Computed values

La3SeI7 [P3m1] by r2SCAN+rVV10 -> V$_{zz}$(La) 3.38 ×10²¹ V/m², η$_Q$(La) 0.78, La NQCC (absolute value) 16.9 MHz, position of the highest-frequency peak in the lanthanum NQR spectrum 3.38 MHz, V$_{zz}$(Se) 1.89 ×10²¹ V/m², η$_Q$(Se) 0.00